Calculated properties

Task: estimate the r2SCAN result for the barium lanthanum palladium boride BaLaPd8B2 (space group No. 191).
Answer: 5d-projected local density of states at the Fermi level per eV per barium atom 0.30, 5d-projected local density of states at the Fermi level per eV per lanthanum atom 0.30, 4f-projected local density of states at the Fermi level per eV per lanthanum atom 0.036, 4d-projected local density of states at the Fermi level per eV per palladium atom 0.17 and 2p-projected local density of states at the Fermi level per eV per boron atom 0.32

Task: estimate the r2SCAN result for BaSrMgTaO6 (space group No. 216).
Answer: 5d-projected local density of states at the Fermi level per eV per barium atom 0.028, 4d-projected local density of states at the Fermi level per eV per strontium atom 0.044, 5d-projected local density of states at the Fermi level per eV per tantalum atom 0.013 and 2p-projected local density of states at the Fermi level per eV per oxygen atom 0.65

Task: estimate the r2SCAN+rVV10 result for the barium iridium silver nitride Ba2IrAgN (space group No. 123).
Answer: 5d-projected local density of states at the Fermi level per eV per barium atom 0.49, 5d-projected local density of states at the Fermi level per eV per iridium atom 0.33, 4d-projected local density of states at the Fermi level per eV per silver atom 0.019 and 2p-projected local density of states at the Fermi level per eV per nitrogen atom 0.16

Task: estimate the r2SCAN result for Fe3Co2 intermetallic (space group No. 166).
Answer: 3d-projected local density of states at the Fermi level per eV per iron atom 0.37 and 3d-projected local density of states at the Fermi level per eV per cobalt atom 0.28

Task: estimate the r2SCAN result for Ni5SnS (space group P4/mmm).
Answer: 3d-projected local density of states at the Fermi level per eV per nickel atom 0.67, 5s-projected local density of states at the Fermi level per eV per tin atom 0.036, 5p-projected local density of states at the Fermi level per eV per tin atom 0.39 and 3p-projected local density of states at the Fermi level per eV per sulfur atom 0.33

Q: What does r2SCAN give for PdPtAuBi intermetallic (space group No. 216)?
A: The 4d-projected local density of states at the Fermi level per eV per palladium atom is 0.32, the 5d-projected local density of states at the Fermi level per eV per platinum atom is 0.41, the 5d-projected local density of states at the Fermi level per eV per gold atom is 0.13, the 6s-projected local density of states at the Fermi level per eV per bismuth atom is 0.16 and the 6p-projected local density of states at the Fermi level per eV per bismuth atom is 0.41.

Task: estimate the r2SCAN result for the scandium platinum aluminum germanide ScPtAl4Ge2 (space group No. 166).
Answer: 3d-projected local density of states at the Fermi level per eV per scandium atom 0.43, 5d-projected local density of states at the Fermi level per eV per platinum atom 0.082, 3p-projected local density of states at the Fermi level per eV per aluminum atom 0.15, 4s-projected local density of states at the Fermi level per eV per germanium atom 0.010 and 4p-projected local density of states at the Fermi level per eV per germanium atom 0.13

Task: estimate the r2SCAN result for Sr2Zn3In intermetallic (space group No. 69).
Answer: 4d-projected local density of states at the Fermi level per eV per strontium atom 0.79, 3d-projected local density of states at the Fermi level per eV per zinc atom 0.007, 5s-projected local density of states at the Fermi level per eV per indium atom 0.032 and 5p-projected local density of states at the Fermi level per eV per indium atom 0.99

Q: What does r2SCAN give for HfTiRh intermetallic (space group No. 107)?
A: The 5d-projected local density of states at the Fermi level per eV per hafnium atom is 0.43, the 3d-projected local density of states at the Fermi level per eV per titanium atom is 0.58 and the 4d-projected local density of states at the Fermi level per eV per rhodium atom is 0.46.

Q: What does r2SCAN give for MgPd2Bi (space group Fm-3m)?
A: The 4d-projected local density of states at the Fermi level per eV per palladium atom is 0.19, the 6s-projected local density of states at the Fermi level per eV per bismuth atom is 0.087 and the 6p-projected local density of states at the Fermi level per eV per bismuth atom is 0.47.

Task: estimate the r2SCAN result for the yttrium iridium silicide Y4Ir13Si9 (space group No. 59).
Answer: 4d-projected local density of states at the Fermi level per eV per yttrium atom 0.51, 5d-projected local density of states at the Fermi level per eV per iridium atom 0.31 and 3p-projected local density of states at the Fermi level per eV per silicon atom 0.22

Q: What does r2SCAN+rVV10 give for RbScInTe3 (space group P21/m)?
A: The 3d-projected local density of states at the Fermi level per eV per scandium atom is 0.083, the 5s-projected local density of states at the Fermi level per eV per indium atom is 0.17, the 5p-projected local density of states at the Fermi level per eV per indium atom is 0.19, the 5s-projected local density of states at the Fermi level per eV per tellurium atom is 0.004 and the 5p-projected local density of states at the Fermi level per eV per tellurium atom is 0.50.

Task: estimate the r2SCAN result for Ti5B2As (space group No. 140).
Answer: 3d-projected local density of states at the Fermi level per eV per titanium atom 1.22, 2p-projected local density of states at the Fermi level per eV per boron atom 0.12, 4s-projected local density of states at the Fermi level per eV per arsenic atom 0.011 and 4p-projected local density of states at the Fermi level per eV per arsenic atom 0.058

Task: estimate the r2SCAN result for WFeNiIr intermetallic (space group No. 119).
Answer: 5d-projected local density of states at the Fermi level per eV per tungsten atom 0.60, 3d-projected local density of states at the Fermi level per eV per iron atom 0.53, 3d-projected local density of states at the Fermi level per eV per nickel atom 0.32 and 5d-projected local density of states at the Fermi level per eV per iridium atom 0.27

Task: estimate the r2SCAN result for the calcium iridium palladium nitride Ca2IrPdN (space group No. 123).
Answer: 3d-projected local density of states at the Fermi level per eV per calcium atom 0.17, 5d-projected local density of states at the Fermi level per eV per iridium atom 0.50, 4d-projected local density of states at the Fermi level per eV per palladium atom 0.16 and 2p-projected local density of states at the Fermi level per eV per nitrogen atom 0.20

Task: estimate the r2SCAN result for Ca3Ni6Cu2Al intermetallic (space group No. 166).
Answer: 3d-projected local density of states at the Fermi level per eV per calcium atom 0.24, 3d-projected local density of states at the Fermi level per eV per nickel atom 0.63, 3d-projected local density of states at the Fermi level per eV per copper atom 0.13 and 3p-projected local density of states at the Fermi level per eV per aluminum atom 0.37

Q: What does r2SCAN give for Y6Rh2Au intermetallic (space group No. 71)?
A: The 4d-projected local density of states at the Fermi level per eV per yttrium atom is 0.99, the 4d-projected local density of states at the Fermi level per eV per rhodium atom is 0.40 and the 5d-projected local density of states at the Fermi level per eV per gold atom is 0.15.

Task: estimate the r2SCAN result for YRh3Ge2 (space group Imma).
Answer: 4d-projected local density of states at the Fermi level per eV per yttrium atom 0.26, 4d-projected local density of states at the Fermi level per eV per rhodium atom 0.11, 4s-projected local density of states at the Fermi level per eV per germanium atom 0.010 and 4p-projected local density of states at the Fermi level per eV per germanium atom 0.085

Q: What does r2SCAN give for Sr2Au4In3Al intermetallic (space group No. 115)?
A: The 4d-projected local density of states at the Fermi level per eV per strontium atom is 0.51, the 5d-projected local density of states at the Fermi level per eV per gold atom is 0.082, the 5s-projected local density of states at the Fermi level per eV per indium atom is 0.054, the 5p-projected local density of states at the Fermi level per eV per indium atom is 0.58 and the 3p-projected local density of states at the Fermi level per eV per aluminum atom is 0.49.

Task: estimate the r2SCAN result for Zr4NbAl3 (space group I4/mcm).
Answer: 4d-projected local density of states at the Fermi level per eV per zirconium atom 0.76, 4d-projected local density of states at the Fermi level per eV per niobium atom 0.82 and 3p-projected local density of states at the Fermi level per eV per aluminum atom 0.23

Task: estimate the r2SCAN result for Pd3Au intermetallic (space group No. 139).
Answer: 4d-projected local density of states at the Fermi level per eV per palladium atom 1.37 and 5d-projected local density of states at the Fermi level per eV per gold atom 0.32

Q: What does r2SCAN give for Ta2Nb2Rh intermetallic (space group No. 139)?
A: The 5d-projected local density of states at the Fermi level per eV per tantalum atom is 0.51, the 4d-projected local density of states at the Fermi level per eV per niobium atom is 0.57 and the 4d-projected local density of states at the Fermi level per eV per rhodium atom is 0.42.

Q: What does r2SCAN give for Zr2TiNiPd3As4 (space group Pm)?
A: The 4d-projected local density of states at the Fermi level per eV per zirconium atom is 0.21, the 3d-projected local density of states at the Fermi level per eV per titanium atom is 0.37, the 3d-projected local density of states at the Fermi level per eV per nickel atom is 0.15, the 4d-projected local density of states at the Fermi level per eV per palladium atom is 0.080, the 4s-projected local density of states at the Fermi level per eV per arsenic atom is 0.004 and the 4p-projected local density of states at the Fermi level per eV per arsenic atom is 0.072.

Q: What does r2SCAN give for Mg6ZnGa intermetallic (space group No. 139)?
A: The 3d-projected local density of states at the Fermi level per eV per zinc atom is 0.007, the 4s-projected local density of states at the Fermi level per eV per gallium atom is 0.057 and the 4p-projected local density of states at the Fermi level per eV per gallium atom is 0.51.

Task: estimate the r2SCAN+rVV10 result for Ba2Ge2Bi (space group P4/mbm).
Answer: 5d-projected local density of states at the Fermi level per eV per barium atom 0.26, 4s-projected local density of states at the Fermi level per eV per germanium atom 0.023, 4p-projected local density of states at the Fermi level per eV per germanium atom 0.39, 6s-projected local density of states at the Fermi level per eV per bismuth atom 0.040 and 6p-projected local density of states at the Fermi level per eV per bismuth atom 0.21

Task: estimate the r2SCAN result for the magnesium nickel germanide Mg2Ni2Ge3 (space group No. 12).
Answer: 3d-projected local density of states at the Fermi level per eV per nickel atom 0.42, 4s-projected local density of states at the Fermi level per eV per germanium atom 0.067 and 4p-projected local density of states at the Fermi level per eV per germanium atom 0.31

Task: estimate the r2SCAN result for Y2Zn3Si (space group Pmc21).
Answer: 4d-projected local density of states at the Fermi level per eV per yttrium atom 0.54, 3d-projected local density of states at the Fermi level per eV per zinc atom 0.010 and 3p-projected local density of states at the Fermi level per eV per silicon atom 0.11

Q: What does r2SCAN give for the niobium sulfide NbS (space group No. 187)?
A: The 4d-projected local density of states at the Fermi level per eV per niobium atom is 1.09 and the 3p-projected local density of states at the Fermi level per eV per sulfur atom is 0.089.

Task: estimate the r2SCAN+rVV10 result for Ba4SiI3 (space group No. 13).
Answer: 5d-projected local density of states at the Fermi level per eV per barium atom 0.61, 3p-projected local density of states at the Fermi level per eV per silicon atom 0.12 and 5p-projected local density of states at the Fermi level per eV per iodine atom 0.026

Q: What does r2SCAN+rVV10 give for La4Ir2Ag intermetallic (space group No. 166)?
A: The 5d-projected local density of states at the Fermi level per eV per lanthanum atom is 0.78, the 4f-projected local density of states at the Fermi level per eV per lanthanum atom is 0.068, the 5d-projected local density of states at the Fermi level per eV per iridium atom is 0.12 and the 4d-projected local density of states at the Fermi level per eV per silver atom is 0.021.

Q: What does r2SCAN give for the calcium gallium germanide Ca2GaGe3 (space group No. 69)?
A: The 3d-projected local density of states at the Fermi level per eV per calcium atom is 0.28, the 4s-projected local density of states at the Fermi level per eV per gallium atom is 0.079, the 4p-projected local density of states at the Fermi level per eV per gallium atom is 0.30, the 4s-projected local density of states at the Fermi level per eV per germanium atom is 0.088 and the 4p-projected local density of states at the Fermi level per eV per germanium atom is 0.26.

Task: estimate the r2SCAN result for the scandium palladium phosphide ScPd5P (space group No. 123).
Answer: 3d-projected local density of states at the Fermi level per eV per scandium atom 0.12, 4d-projected local density of states at the Fermi level per eV per palladium atom 0.16 and 3p-projected local density of states at the Fermi level per eV per phosphorus atom 0.40